Simulation summary

In2O3 (Pbcn), N on O's site, site 8d at 0.15 0.39 0.4; r2SCAN with HSE06 band edges; (0/−1) CTL above the VBM: 2.10 eV; (0/−1) CTL below the CBM: 0.37 eV
Se₂O₅ (diselenium pentoxide) (P2₁/c, no. 14), O vacancy (V_O), on the 4e position, fractional coordinates 0.21, 0.61, 0.88; r2SCAN+rVV10 with HSE06 band edges (remark: From another starting structure this defect rearranged the whole cell, so a lower form exists, its energies are upper limits, and its levels may be wrong); (+2/0) CTL above the VBM: 0.90 eV; (+2/0) CTL below the CBM: 3.78 eV
Ba₃NF₃ (P2₁/m, no. 11), Eu dopant on a Ba site (Eu_Ba), on the 2e position, fractional coordinates 0.08, 0.25, 0.37; r2SCAN with HSE06 band edges; (+2/+1) CTL above the VBM: 0.28 eV
In4As3P (Pmm2), As on In's site, site 1a at 0 0 0; HSE06 (remark: further charges may be stable); (+2/+1) CTL above the VBM: 0.46 eV; (+2/+1) CTL below the CBM: 0.17 eV
Ba2MgB6O12 (R-3), interstitial O; r2SCAN with HSE06 band edges (remark: further charges may be stable); (+2/+1) CTL above the VBM: 0.05 eV; (0/−2) CTL above the VBM: 2.80 eV; (0/−2) CTL below the CBM: 4.40 eV
KSnO(PO4) (Pna21), Sb on Sn's site, site 4a at 0.25 0.75 0.8; DD-RSH-CAM; (+1/−1) CTL above the VBM: 6.05 eV; (+1/−1) CTL below the CBM: 1.75 eV
boron subarsenide (B₆As), B vacancy (V_B), Wyckoff position 18h (0.1, 0.9, 0.38); HSE06 (remark: further charges may be stable); (−1/−2) CTL above the VBM: 2.89 eV; (−1/−2) CTL below the CBM: 0.51 eV
InGa₇N₈ (Cm, no. 8), native N interstitial (Nᵢ); r2SCAN with HSE06 band edges; (+3/+2) CTL above the VBM: 0.21 eV
GaNbO4 (C2/m), Nb on Ga's site; r2SCAN with HSE06 band edges (remark: further charges may be stable); (−1/−2) CTL above the VBM: 4.86 eV; (−1/−2) CTL below the CBM: 0.26 eV
AgHg₂AlSe₄ (I-42m, no. 121), Se vacancy (V_Se); HSE06 (remark: further charges may be stable); (+2/0) CTL above the VBM: 0.70 eV; (+2/0) CTL below the CBM: 0.29 eV
Zn2MoO4(TeO3) (P21), Co on Zn's site, site 2a at 0.02 0 0.26; r2SCAN with HSE06 band edges; (+2/+1) CTL above the VBM: 0.71 eV
Ba₆SnNb₄O₁₈ (R-3m, no. 166), Nb-on-Sn antisite defect (Nb_Sn); r2SCAN with HSE06 band edges (remark: further charges may be stable); (+1/0) CTL above the VBM: 3.98 eV; (+1/0) CTL below the CBM: 0.78 eV
Sc₃Ga₅O₁₂ (Ia-3d, no. 230), O vacancy (V_O); r2SCAN with HSE06 band edges (remark: further charges may be stable); (+2/0) CTL above the VBM: 3.23 eV; (+2/0) CTL below the CBM: 2.21 eV
Ag₂CdSnSeS₃ (Cm, no. 8), S vacancy (V_S), 4b site (0.37, 0.26, 0.24); DD-RSH-CAM (remark: further charges may be stable); (+2/0) CTL above the VBM: 0.46 eV; (+2/0) CTL below the CBM: 1.03 eV
HfV₂O₇ (hafnium vanadate) (Pa-3, no. 205), H interstitial (Hᵢ); DD-RSH-CAM; (+1/0) CTL above the VBM: 3.36 eV; (+1/0) CTL below the CBM: 2.72 eV
AlTaO₄ (aluminium tantalate) (I4₁md, no. 109), W dopant on a Ta site (W_Ta); DD-RSH-CAM; (0/−1) CTL above the VBM: 4.25 eV; (0/−1) CTL below the CBM: 1.30 eV